DFT results

formula	space group	system	method	remark	result
tetragonal Ni5GeSi	P4/mmm	neutral vacancy on the Ge sublattice, 28-atom cell	DFT-r2SCAN	-	density of states within about 0.4 eV of the Fermi energy 0.989 states/eV per atom
rhombohedral NiFe2Mn (11-20)	R-3m	6.1 Å film	DFT-PBEsol	doubtful	E_vac − E_F 4.20 eV
monoclinic Ga6PAs5 (100)	C2	11.9 Å film	DFT-r2SCAN	-	E_vac − E_CBM 3.99 eV
trigonal Ta5HfC6	P-3m1	W replacing Hf, 1 in 4	DFT-PBEsol	doubtful	substitution energy E_sub 2.39 eV
orthorhombic VTiZr3N5	Imm2	-	PBEsol+DMFT	not the ground state	largest persistent d-electron local moment in the paramagnet 2.316 μB; largest instantaneous d-shell moment m_inst 2.637 μB
monoclinic Cu6PdPt5 (001)	P2/m	19.5 Å film	vdW-DF2	-	calculated energy gap 0.00 eV
Pt2CoZr	-	(100) surface slab, about 8 Å thick ({110} on the underlying tetragonal axes), with Ir for the outermost Co	DFT-HSE06	doubtful	E_vac − E_F 4.40 eV
cubic Zn2PtCo (110)	Fm-3m	4.2 Å film	DFT-r2SCAN	-	surface energy per unit area 1.22 J/m2
tetragonal germanium phosphide	I4mm	neutral Ge-on-P antisite, 32-atom cell	DFT-PBEsol	-	density of states within about 0.4 eV of the Fermi energy 0.262 states/eV per atom
monoclinic Rb2CsI3Br6	C2/m	-	r²SCAN+D3(BJ)	doubtful: it includes the strain energy of another functional's geometry	energy relative to the composition-weighted average of CsIBr2 and RbIBr2 in their R-3m forms 0.466 meV per atom
face-centered cubic ruthenium metal (110)	-	12.0 Å film	DFT-r2SCAN	-	surface energy per unit area 2.93 J/m2
Mg4P6N12S	I-43m	Ag substituting for Mg, 12.5% Ag	v2-sregTM	-	total spin magnetic moment of the cell 1.004 μB; maximum site-projected spin moment 0.280 μB
tetragonal Al6Cu2RuCo3	I4mm	-	PET-OMat-S (machine-learned potential)	-	E_form -0.49 eV/atom
Hf2PtGa2	C2/m	(100) surface, 9.0 Å film	optB88-vdW	-	density of states within about 0.2 eV of the Fermi energy 0.780 states/eV per atom
tetragonal Pd4HfMg3	P4/mmm	-	DFT-PBEsol	-	volume per atom 16.3 Å3/atom
HfCoPdIn	F-43m	-	TM	doubtful: the average over energy may be far from the value at the Fermi level itself, and can even change the other way	spin polarisation of the electronic states near the Fermi level -11.76 %
cubic CrMoV2	Fm-3m	Nb replacing Mo, 1 in 8	DFT-r2SCAN	-	substitution energy E_sub 0.62 eV
Y3RuAl3Sn2	P-62m	-	PET-MAD-S 1.6 (machine-learned potential)	without LO-TO splitting	ω_max(Γ) 351 1/cm
monoclinic AlKS2	C2/c	-	SCAN	-	E_onset (α = 10 μm⁻¹) 5.042 eV; optical reflectance for 589 nm light 10.64 %; index of refraction at 589 nm 1.968; extinction coefficient at 589 nm 0.000; index of refraction at 193 nm 2.544; extinction coefficient at 193 nm 1.148
hexagonal HfLa3Sb5	P63/mcm	neutral vacancy on the Sb sublattice (7-fold site), 36-atom cell	DFT-HSE06	-	density of states within about 0.4 eV of the Fermi energy 0.236 states/eV per atom
hexagonal cobalt (0001)	P6/mmm	8.8 Å film	DFT-r2SCAN	-	magnetization M 1.88 μB/atom
AsTe2	P-3m1	(10-10) surface, 14.3 Å film	DFT-r2SCAN	-	E_vac − E_F 4.63 eV
monoclinic Ga5Al3As7Sb	Pm	-	DFT-PBEsol	-	volume per atom 23.7 Å3/atom
monoclinic NbAlSrO5	C2/c	Sn replacing Nb, 1 in 4	DFT-HSE06	doubtful: it includes the strain energy of another functional's geometry	substitution energy E_sub 7.17 eV
Sn2Ge3Se2Te3	R3m	neutral Se-on-Te antisite (next to 3 Ge), 40-atom cell, from the pure elements	DFT-HSE06	doubtful: it includes the strain energy of another functional's geometry	defect formation enthalpy ΔH_f -0.18 eV
rhombohedral Ni9Zr2Y	R-3m	-	DFT-HSE06	-	volume per atom 13.4 Å3/atom
G-phase Al16Ni7Ti6	-	-	DFT-r2SCAN	-	E_form -0.61 eV/atom
monoclinic Ni5Fe3Mn2	P2/m	neutral Mn-on-Ni antisite (site 3 of 3), 30-atom cell	SOGGA11	doubtful	spin polarisation of the electronic states near the Fermi level -3.07 %; total spin magnetic moment of the cell 29.01 μB; maximum site-projected spin moment 2.314 μB
K2PdNiH6	P-3m1	Al substituting for Ni, 1 in 6	HISS	-	density of states within about 0.4 eV of the Fermi energy 0.048 states/eV per atom; spin polarisation of the electronic states near the Fermi level -77.77 %
tetragonal TaYGe (100)	P4/nmm	4.0 Å film	DFT-r2SCAN	-	density of states within about 0.2 eV of the Fermi energy 1.109 states/eV per atom
Pt2S3Se	-	P substituting for S (site 3 of 3) in a sheet, 1 in 18	DFT-r2SCAN	doubtful	E_vac − E_F 5.98 eV
rutile molybdenum dioxide (110)	-	9.8 Å film	HISS	-	maximum site-projected spin moment 1.590 μB